Simulation summary

BiAgSrBa (space group F-43m, No. 216), (110)-oriented surface, slab thickness = 8.6 Å by HSEsol (remark: doubtful) -> calculated direct band gap 0.455 eV
Sc5CNCl7 (space group P1, No. 1), near pair by PET-MAD-S 1.6 (machine-learned potential) -> defect pairing energy (negative when pairing is favourable) 0.438 eV
Ir5Y2P2 (space group P4/mmm, No. 123), neutral P self-interstitial, 36-atom supercell, referenced to the pure elements by DFT-LDA (remark: doubtful: it includes the strain energy of another functional's geometry) -> E_form 2.47 eV
IrB (space group Cmcm), (100) surface, 8.1 Å film by TASK -> electronic DOS in a window of about ±0.2 eV centered on the Fermi energy 0.262 states/eV per atom
TiV2NiSi2 (space group R-3m), (11-20) surface, 7.4 Å film by HSE06 hybrid DFT -> work function Φ 3.94 eV
Ru (space group R-3m, No. 166), (0001)-oriented surface, slab thickness = 4.3 Å by r2SCAN meta-GGA -> work function Φ 5.06 eV; vs experiment: Ru (hcp, P63/mmc): work function 5.4 eV (single crystal, (0001) face)
FeTaB4 (space group P6/mmm, No. 191) by r2SCAN-L (remark: doubtful: it includes the strain energy of another functional's geometry) -> E_form -0.33 eV/atom
La8GeSe7 (space group I4/mmm, No. 139), neutral Ge-on-Se antisite defect (site 1 of 3), 32-atom supercell, referenced to the pure elements by SG4 (remark: doubtful: it includes the strain energy of another functional's geometry) -> E_form 1.83 eV
GaIn5N6 (space group P2, No. 3), substitutional Al on the In site (site 2 of 3), 1 out of 10 by MACE-MPA-0+D3(BJ) (machine-learned potential) -> substitution energy -2.56 eV
Ba4GeP (space group P4/mmm, No. 123), substitutional Cl on the P site, 1 out of 4 by HSE06 hybrid DFT -> substitution energy -0.33 eV
CuHfSiAs (space group P4/nmm, No. 129), (100)-oriented surface, slab thickness = 5.4 Å by AM05 -> electronic DOS in a window of about ±0.2 eV centered on the Fermi energy 0.729 states/eV per atom
epsilon-Ti2N (space group P42/mnm, No. 136) by DFT-LDA -> electronic DOS in a window of about ±0.4 eV centered on the Fermi energy 0.534 states/eV per atom
ZrTiI4, neutral Zr vacancy in a sheet, 36-atom cell by DFT (PBEsol) -> E_vac − E_CBM 3.98 eV
CrTiC (space group R3m, No. 160), (11-20)-oriented surface, slab thickness = 10.3 Å by MS-B86bl (remark: doubtful: it includes the strain energy of another functional's geometry) -> γ_surf 2.77 J m-2
BiSn3Pd12 (space group P4/mmm, No. 123), neutral Pd self-interstitial, 32-atom supercell by r2SCAN meta-GGA -> electronic DOS in a window of about ±0.4 eV centered on the Fermi energy 0.301 states/eV per atom
AlCo3Sc2 (space group P63/mmc, No. 194) by HSE06 hybrid DFT (remark: doubtful: it includes the strain energy of another functional's geometry) -> E_form -0.08 eV/atom